{"formula": "otherwise Cl-covered Si(001)-2×1", "case": "reaction AsH2C(CH3)3(g) → AsHC(CH3)3* + H* (dissociative adsorption) at the two atoms of one dimer (bare Si and bare Si), 2.36 nm² cell", "xc": "HSE06-D3(BJ)//r2SCAN+rVV10", "remark": "not checked against measurements", "ΔE_ads of the pre-reaction complex (negative when bound) [eV]": -2.03, "ΔE_rxn (separated reactants → product) [eV]": -2.64}
{"formula": "OH-terminated α-cristobalite SiO2(101), 4.9 single SiOH/nm²", "case": "reaction O-AlMeCl* + H2O → O-AlCl(OH)* + CH4 (co-reactant's ligand exchange; following O-H* + AlMe2Cl → O-AlMeCl* + CH4; the grafted Al is bonded to one O and one OH of the surface), lateral cell area of 1.63 nm²", "xc": "ωB97M-V//r2SCAN+rVV10 with a CCSD(T) cluster correction", "remark": "not checked against measurements", "adsorption energy of the reactant before it reacts (negative values mean binding) [eV]": -1.03, "E_rxn (separated products vs. separated reactants) [eV]": -1.46, "reaction energy to the adsorbed product state, referenced to the separated reactants, before desorption [eV]": -1.62, "desorption energy of the volatile product [eV]": 0.16}